Computed values

Cs2PbI2Cl2 (I4/mmm) by DD-r2SCANH with spin-orbit coupling -> calculated E_gap 3.26 eV; vs measured: optical gap = 3.01 eV (diffuse reflectance)
monoclinic Na2BiSb (P2_1/c) by HSE06 -> calculated E_gap 0.56 eV
orthorhombic TiFeAs (Pnma) by r2SCAN -> calculated E_gap 0.00 eV
Cs2FeF6 (I4/mmm) by HSE06 -> calculated E_gap 2.25 eV
Hf(AsO4)Cl (C2/c) by HSE06 -> calculated E_gap 5.93 eV
4H-GaP by HSE06 -> calculated E_gap 2.21 eV; vs measured: GaP (phase not stated): band gap = 2.26 eV (indirect, approximate)
Ca2CrN3 (P-1) by HSE06 -> calculated E_gap 2.05 eV
cubic Co2TiIn (Fm-3m) by r2SCAN -> calculated E_gap 0.00 eV
Ag2S3O10 (C2) by HSE06 -> calculated E_gap 4.60 eV
Tl2BI6 (I-42m) by HSE06 -> calculated E_gap 2.26 eV
rhombohedral Cs2Ba2BiI3 (R-3m) by r2SCAN+rVV10 -> calculated E_gap 1.34 eV
tetragonal KInTe2 (I4/mcm) by r2SCANh -> calculated E_gap 1.88 eV
HgZnS2 (I-42d) by HSE06 -> calculated E_gap 1.63 eV
LiBaSb (P63/mmc) by HSE06 -> calculated E_gap 1.28 eV
cubic Ra2MgTeO6 (Fm-3m) by G0W0 with spin-orbit coupling -> calculated E_gap 4.30 eV
orthorhombic Pb2OIBr (Cmme) by r2SCAN+rVV10 -> calculated E_gap 1.22 eV